Simulation summary

Fe2Ge3Mn in Cmmm, single lead impurity atom by DFT-r2SCAN => enthalpy of solution of Pb 1.06 eV, solution energy of Pb at the solubility limit 1.06 eV, relaxation volume of the Pb solute 11.1 Å3
orthorhombic CV2, single lead impurity atom by DFT-r2SCAN => enthalpy of solution of Pb 5.31 eV, solution energy of Pb at the solubility limit 5.31 eV, relaxation volume of the Pb solute 9.5 Å3
CoIr2 in Immm, dilute Pb solute by DFT-r2SCAN => enthalpy of solution of Pb 1.85 eV, solution energy of Pb at the solubility limit 1.85 eV, relaxation volume of the Pb solute 8.6 Å3
N4ZnZr8 in I4/m, single lead impurity atom by DFT-r2SCAN => enthalpy of solution of Pb -1.34 eV, solution energy of Pb at the solubility limit -0.64 eV, relaxation volume of the Pb solute 4.3 Å3
Co3Ir in Pm-3m, single lead impurity atom by DFT-r2SCAN => enthalpy of solution of Pb 1.76 eV, solution energy of Pb at the solubility limit 1.76 eV, relaxation volume of the Pb solute 6.9 Å3